Within PBEsol, strontium at the potassium position (Sr$_{K}$) in O3-potassium chromium disulfide (sublattice concentration 1/7) is found to have a net spin moment of the cell of 20 μB and a largest spin moment on one atom of 2.676 μB. Within PBEsol, W substituting for Nb in Li2TaNbO6 (R3) (1 in 4) is found to have a net spin moment of the cell of 0.998 μB. Within r2SCAN, C substituting for N (site 4 of 4) in α-Si3N4 (P31c) (1 in 16) (remark: doubtful) is found to have a net spin moment of the cell of 1 μB. Within PBE+U, germanium at the aluminum position (Ge$_{Al}$) in rhombohedral Bi$_{2}$FeAlO$_{6}$ (R3, #146) (sublattice concentration 1/4) is found to have a net spin moment of the cell of 19 μB and a largest spin moment on one atom of 4.122 μB.